Computed values

TiZnIr2 in P4/mmm by DFT-LDA (remark: doubtful: the cell and its end members may not have kept one structure) -> alloy formation enthalpy from the Pm-3m parent compounds TiIr3 and TiZn3 -86.35 meV atom⁻¹
Ti2Zn5Ir in I4/mmm by PET-OMAD-S (machine-learned potential) (remark: doubtful: the cell and its end members may not have kept one structure) -> alloy formation enthalpy from the Pm-3m parent compounds TiIr3 and TiZn3 20.20 meV atom⁻¹